formula  symmetry  method  remark  formation energy referenced to the Cmm2 phases of PbZn₃S₂Se₂ and PbZn₃Te₂Se₂ [meV atom⁻¹]
Zn₃PbTeSSe₂  Cm  PBEsol+D3  doubtful: the cell and its end members may not have kept one structure  -6.038